| compound | symmetry | system | theory | remark | surface energy [J/m^2] |
|---|---|---|---|---|---|
| FeB-type titanium monosilicide | - | (001) surface, 12.3 Å thick film | MS2 | doubtful: it includes the strain energy of another functional's geometry | 2.58 |
| ZnCdSeTe | No. 160 | (11-20) surface, 6.4 Å thick film | PBE+D3 | - | 0.48 |
| K2CdZnBi2 | P-6m2 | (11-20) surface, 9.6 Å film | DFT (r2SCAN) | - | 0.35 |
| NiCuAl3 | P3m1 | (11-20) surface, 8.1 Å film | DFT-PBEsol | - | 1.55 |
| GaMo4S8 | No. 216 | (001) surface, 14.5 Å thick film | DFT-PBEsol | - | 0.53 |
| Zr2Fe | I4/mcm | (101) surface, 8.3 Å film | DFT (r2SCAN) | - | 1.93 |
| SnGeO4 | No. 14 | (001) surface, 4.9 Å thick film | SevenNet-0 (machine-learned potential) | - | 0.99 |
| SrAg4Sb2 | R-3m | (10-10) surface, 6.8 Å film | DFT-PBEsol | - | 0.92 |